Calculations on a C atom (bonded to 2 H, N and C; one of 2 alike) of intact adsorbed HNEt2 on clean Cu(111) surface (at a coverage of 1.14/nm²) with PBEsol ΔSCF on r2SCAN+rVV10 geometries (remark: not checked against measurements; the hole is probably overscreened in this small cell) yield a core-level C 1s binding-energy shift (relative to C bonded to 2 H, N and C in gaseous HNEt2, after adding the adsorbate-free surface's work function) of -0.64 eV.
Calculations on Ga-substituted wurtzite Zn₀.₆₇Mg₀.₃₃O (cation-site fraction 4.17%) with compensating cation vacancies (cation-site fraction 2.08%) (zero external stress, random alloy modelled by one Zn₂₉Mg₁₆Ga₂O₄₈ SQS) with PBEsol (remark: not checked against measurements) yield a thickness coupling coefficient kt² of 12.4 %.
With HSE06 ΔSCF, we obtain for an O atom (bonded to 3 Al at 1.79 to 1.80 Å; 2.0 Å from the defect's centre; 3.0 Å into the amorphous Al2O3 from the interface at the Si face (0001) of 4H-SiC) at interstitial H (charge -1; 2.9 Å into the amorphous Al2O3 from the interface at the Si face (0001) of 4H-SiC) in a stack of Al₂O₃ on a 4H-SiC(0001) substrate (remark: atoms' shifts narrowly missed their lab check; one small model of the interface; includes a wider rearrangement of the stack) an O 1s core-level shift relative to the same atom in the defect-free structure of -1.65 eV.
With r2SCAN+rVV10, we obtain for the reaction Si-H* + InCp → Si-In* + CpH (ligand exchange on a hydrogen-ended surface) on Si(100)-(2×1) with a monolayer of hydrogen (one H on every dimerized Si) (simulation cell of area 1.18 nm²) a TS bond length of the new H-C bond of 1.43 Å, a TS bond length of the new In-Si bond of 3.00 Å, a saddle-point distance R(Si···H) of the bond broken in the reaction of 1.79 Å, a In-C distance at the transition state (a bond that the reaction breaks, shortest of 5) of 2.76 Å, a In-C distance at the transition state (a bond that the reaction breaks, longest of 5) of 3.64 Å and a lower limit for the imaginary reaction-coordinate frequency of the activated complex of 932 cm⁻¹.
Calculations on a substitutional copper impurity at the silicon site (Cu_{Si}) in zinc blende Si₀.₅Ge₀.₅ (an ordered alloy, charge -1, atom: Si with 4 Ge at 2.37 to 2.41 Å, 3.9 Å from the defect) with r2SCAN ΔSCF (remark: such values missed their lab check; the ground state's spin is unsure; one k-point can split like atoms by about 0.3 eV; the frozen core may make Si's shifts 10 to 20% too large) yield a Si 2p binding energy shift with respect to the pristine bulk of -0.45 eV, an initial-state contribution to the Si 2p core-level shift relative to the perfect crystal of -0.44 eV and a final-state term of the Si 2p CLS (referenced to the defect-free bulk) of -0.01 eV.
Calculations on a surface Ge atom (bonded to 3 Ge, and to Ta of the adsorbate; 0.2 Å below the adsorbate-free surface's top heavy atom) beside reacted Ta(NMe2)5 (split into C8H24N4Ta (on Ge) and C2H6N (on Ge)) on bare Ge(100), with buckled dimers (p(2×2)) (coverage 0.78 per nm²) with r2SCAN+rVV10 (remark: other products may be lower) yield a length of the Ge–Ge bond of 2.50 Å and a Ge–Ta bond length to the adsorbate of 2.79 Å.
With PBEsol, we obtain for rock-salt-structured CaO with Ca-site Sr substitution (8 in 16 f.u.) (one quasirandom arrangement, vanishing stress tensor, sp. gr. P1, pseudocubic directions labeled so that a ≤ b ≤ c) (remark: not checked against measurements; includes local shifts around the defects) an average a-axis polar displacement of calcium atoms of 0.001 Å, a mean Ca polar displacement ⟨u_b⟩ of 0.000 Å, a mean Ca polar displacement ⟨u_c⟩ of 0.000 Å and a polarization P from ionic displacements and formal charges of 0.1 μC/cm2.
Calculations on an In atom (bonded to 6 O; to 5 O without the defect; 2.74 Å from the defect) at interstitial H (charge -1; as a hydroxyl; nearest metals In at 2.6 Å, Ga at 2.6 Å, In at 2.7 Å, Ga at 2.8 Å and In at 2.8 Å) in amorphous In-Ga-Zn oxide (In:Ga:Zn = 2:3:1) with r2SCAN (remark: not checked against measurements; a learned potential made the glass; metals trap two of the electrons, and in HSE06 such forms are almost never as stable as charge +1; includes a lasting rearrangement of the glass; without the cell's charged background, about 0.2 eV higher per unit of positive charge; with the core hole its sign may differ) yield an initial-state indium 1s core-electron binding energy minus its mean value in the film without defects of -0.65 eV and an In 1s BE shift (initial state only, same atom, defective minus pristine) of -0.73 eV.
Calculations on the aqueous hydrolysis of the Si-O bond of the silicon cluster model Si(SiH₃)₃-OH (pure water, 3 explicit water molecules added, via the associative pathway) with r2SCAN-D4/SMD//B3LYP-D4 (remark: this method missed its lab check) yield a maximum Gibbs energy rise from the reactants or any minimum to a later transition state at 25 °C of 90.4 kJ mol⁻¹ and a per-bond log10 TST rate (rate in s⁻¹) in water alone at T = 25 °C of -3.0.
With PBEsol on r2SCAN geometries, we obtain for Zn impurity in Ta₄N₅ [I4/m] (rich limits from the elemental reference phases or the onset of spontaneous vacancy formation, neglecting secondary compound phases) (remark: not checked against measurements) a Ta-rich equilibrium activation enthalpy of interstitial diffusion, with its most stable site as the zero of energy of 5.81 eV and a N-rich equilibrium activation enthalpy of interstitial diffusion, with its most stable site as the zero of energy of 7.11 eV.
With r2SCAN, we obtain for Ga vacancy point defect near the junction of GaN(0001) and Al₀.₂₅Ga₀.₇₅N lattice-coherent with it in the plane (6.1-Å depth in Al₀.₂₅Ga₀.₇₅N relative to interface 2, where Al₀.₂₅Ga₀.₇₅N meets the (0001̄) N-face of GaN, 4 bonds to N) (remark: one site in one model; the defect moves or rebonds away from this site; includes a wider rearrangement of the stack; a broken-symmetry spin state; the same calculation in HSE06 missed its lab check) a U_eff (q = +1) of 0.34 eV.
Calculations on a Zn atom (bonded to 3 O; to 4 O without the defect; 3.87 Å from the defect) at an O vacancy (charge +2; the missing O was bonded to 1 In and 3 Zn; nearest metals Zn at 2.0 Å, Zn at 2.2 Å, Zn at 2.5 Å, In at 2.6 Å and In at 3.3 Å) in amorphous In-Zn-O with In:Zn = 1:5 with r2SCAN (remark: such values missed their lab check; a learned potential made the glass) yield a nuclear quadrupole coupling constant C_Q of ⁶⁷Zn of 55.4 MHz and an electric-field-gradient (EFG) asymmetry η of 0.18.
Calculations on the 6-cation-layer unsupported (101) slab of anatase TiO₂ (space group I41/amd) (2×1 cell, bare, doped with 1 N for O and 1 F for O per 39 Å² cell, dopants in the outermost cation layer) with r2SCAN on r2SCAN+rVV10 geometries (remark: not checked against measurements) yield an E_sol(N), HF and NH₃ consumed, H₂O released of 1.118 eV per N and a doping-induced shift of the dopant-side vacuum level relative to the far-side vacuum level of -0.07 eV.
With HSE06 on r2SCAN geometries, we obtain for a Zn atom (bonded to 4 O; to 5 O without the defect; 2.44 Å from the defect) at an O vacancy (charge 0; the missing O was bonded to 2 In and 2 Zn; nearest metals In at 1.7 Å, Zn at 2.1 Å, Zn at 2.4 Å, In at 2.6 Å and Zn at 3.2 Å) in amorphous In-Zn oxide (In:Zn = 1:2) (remark: such values missed their lab check; a learned potential made the glass; it may ionize in a larger cell) a nuclear quadrupole coupling constant C_Q of ⁶⁷Zn of 23.9 MHz.
With r2SCAN on HSE06 geometries, we obtain for Ga on Al's site next to Zn on Al's site in wurtzite AlN [P63mc] (charge 0, spin 1/2, about Cs symmetry, nucleus: Ga with 4 N at 1.94 to 1.95 Å, part of the defect, 4.9 Å from the atom with the most spin) (remark: the isotropic part lacks core polarization; in a test radical the isotropic part was over 25% off the all-electron value) an A_iso(⁶⁹Ga) of -15.8 MHz and an axial hyperfine coupling constant b of ⁶⁹Ga (with A∥ = a + 2b) of 3.68 MHz.
With DD-PBE0 on HSE06 geometries, we obtain for an oxygen-site vacancy complexed with a substitutional silicon impurity at the lanthanum site (V_{O}–Si_{La}) in A-type lanthanum sesquioxide (charge +2, spin 1/2, on the O site with 6 La at a mean 2.73 Å, about Cs symmetry, nucleus: La with 6 O at 2.35 to 2.71 Å, with the most spin) (remark: the isotropic part lacks core polarization) a ¹³⁹La isotropic hyperfine coupling constant of 257 MHz and an axial component T of the ¹³⁹La A-tensor (A∥ = a_iso + 2T) of 32.7 MHz.